crystal	symmetry	system	theory	remark	highest zone-center phonon [cm-1]
Cu2Al3	P-3m1	(0001) biaxial strain, ε∥ = +1.6%, ε⊥ = 0	PBE	without LO-TO splitting	333
B1 HfN	-	-	revPBE	without LO-TO splitting	469
HfGeO4	P-4m2	-	SevenNet-l3i5+D3(BJ) (machine-learned potential)	without LO-TO splitting	740
ScAlSi2O7	C2	-	r²SCAN	without LO-TO splitting	1103